Computed values

WSeTe in C2/m / HSE06+D3(BJ) / computed bandgap 0.00 eV
Cu2AlTeSe2 in Cmc21, No. 36, (100) facet, 11.8 Å thick film / HSE06 / computed bandgap 0.00 eV